ThHf2O6 (space group C2/c), (31-1) surface
functional: band alignment (HSE06, as a correction to r²SCAN)
remark: about 0.9 eV less on a face of like energy
barrier for holes from GaN by HSE06: 1.42 eV
limiting barrier from GaN by HSE06 at the most stable face: 1.42 eV

(001) tricalcium tungstate surface (space group P2₁/c)
functional: band alignment (HSE06, as a correction to r²SCAN)
remark: from the mean of two faces 0.9 eV apart; about 1.6 eV less on a face of like energy
barrier for holes from GaN by HSE06: 0.14 eV
limiting barrier from GaN by HSE06 at the most stable face: 0.14 eV